Computed values

## PbSnV2O8 (C2/m)
HSE06 results
computed energy gap: 4.2 eV

## ι-Ce7O12
r2SCAN+U results
hyperbolic bandwidth: 0.00 eV
average interband ε₂ between 800 and 2500 nm: 0.51

## C18H16N2O4 (P-1)
r2SCAN+rVV10 results
shortest H–O distance: 1.05 Å
shortest C–H distance: 1.08 Å
shortest C–O distance: 1.23 Å
shortest C–N distance: 1.33 Å
shortest C–C distance: 1.34 Å

## AgPdSbS3 (P2_12_12_1)
r²SCAN results
average Bader volume of Ag: 21.1 Å³
average Bader volume of Pd: 19.5 Å³
average Bader volume of Sb: 24.7 Å³
average Bader volume of S: 23.5 Å³